Computed values

According to the study of adsorption in HSE06+D4 (starting from r2SCAN's structures), the (100) facet of rock-salt scandium phosphide has an energy of adsorption of hydrogen from D4-corrected HSE06 of 0.66 eV, a CO adsorption energy (HSE06+D4) of -0.67 eV and a HSE06-D4 adsorption energy of H relative to that of CO of 1.32 eV. According to the study of adsorption in HSE06+D4 (starting from r2SCAN's structures), the (001) surface of Cu2ZnHfS4 in I-42m has an energy of adsorption of hydrogen from D4-corrected HSE06 of 1.29 eV. At the the study of adsorption in HSE06+D4 (starting from r2SCAN's structures) level, the (100) facet of Zr3TaC4 (zirconium tantalum carbide) in Pm-3m shows an energy of adsorption of hydrogen from D4-corrected HSE06 of -0.52 eV. According to the study of adsorption in HSE06+D4 (starting from r2SCAN's structures), the (10-14) facet of NbVC2 (niobium vanadium carbide) in R-3m has an energy of adsorption of hydrogen from D4-corrected HSE06 of 0.01 eV. At the the study of adsorption in HSE06+D4 (starting from r2SCAN's structures) level, the (001) facet of Ta3Ru12Ga10Ge (tantalum ruthenium gallium germanide) in Amm2 shows an energy of adsorption of hydrogen from D4-corrected HSE06 of -0.56 eV, a CO adsorption energy (HSE06+D4) of -0.75 eV and a HSE06-D4 adsorption energy of H relative to that of CO of 0.19 eV. At the the study of adsorption in HSE06+D4 (starting from r2SCAN's structures) level, the (100) surface of Sc5Hf5C2N8 in Cmmm shows an energy of adsorption of hydrogen from D4-corrected HSE06 of -0.14 eV. At the the study of adsorption in HSE06+D4 (starting from r2SCAN's structures) level, the (112) facet of ordered Mg0.75Zn0.25O in I4/mmm shows an energy of adsorption of hydrogen from D4-corrected HSE06 of -0.10 eV. At the the study of adsorption in HSE06+D4 (starting from r2SCAN's structures) level, the (100) facet of Hf6Ge5 (hafnium germanide) in Ibam shows an energy of adsorption of hydrogen from D4-corrected HSE06 of -1.13 eV.